Simulation summary

PBE with spin-orbit coupling, self-consistent gives ordered TiCo2Sn0.5Si0.5 [#166] a MAE per unit volume K (SCF, PBE) of 0.21 MJ/m³ and a magnetic anisotropy energy (MAE) per magnetic atom from self-consistent PBE calculations of 0.033 meV.